formula  symmetry  system  method  ΔH_f [eV per atom]
Sc4Ni2In3Si  Amm2  -  DFT-r2SCAN  -0.62
LaCr3As3  P63/mmc  -  r2SCAN+rVV10  -0.57
ZrMn2GaGe  I4mm  -  DFT-r2SCAN  -0.39
Fe6Sn  R-3m  -  DFT-r2SCAN  0.04
LaFeSnO5  P2_12_12_1  -  r2SCAN+U+rVV10  -2.50
GaTiN2  Amm2  no spin  DFT-r2SCAN  -1.14
AgGaGe2As4  I-4  -  DFT-r2SCAN  -0.10
RhSiSb  P4/nmm  -  r2SCAN+rVV10  -0.33